Computed values

We ran HSE06 hybrid DFT on vacant O site in amorphous In–Ga–Zn oxide (In:Ga:Zn = 3:1:1) (mean over 4 sites with 4 In around the O site, Fermi level at the conduction band minimum, against ½O2) (remark: a learned potential made the glass; not checked against measurements) and found that its ΔEf (charge +2) is 2.99 eV.